DFT results

formula & system & method & remark & quadrupolar coupling constant of ⁹¹Zr [MHz] & spin density integrated over the atom's Voronoi cell [electrons] \\
\hline
m-zirconia & nitrogen dopant on an oxygen site adjacent to an aluminum dopant on a zirconium site (N_O–Al_Zr), charge -1, spin 1/2, on the O site with 3 Zr at a mean 2.09 Å, about C1 symmetry, nucleus: Zr with 6 O at 2.05 to 2.31 Å and 1 N at 2.22 Å, 2.22 Å from the atom with the most spin & PBEsol on HSE06 geometries & this charge is never the stable one & -24.1 & -0.006 \\